DFT results

At the SG4 level, a neutral S-on-Te antisite (site 3 of 4) in Cd6HgS3Te4 (R3m) (42-atom cell, from the pure elements) (remark: doubtful: it includes the strain energy of another functional's geometry) shows a formation enthalpy of -0.26 eV. According to HSE06 hybrid DFT, a neutral missing N atom (v_N) (next to 3 Ge) in Ge5N8Sn (I-4) (28-atom supercell, elemental reference states) (remark: doubtful: it includes the strain energy of another functional's geometry) has a formation enthalpy of 2.93 eV.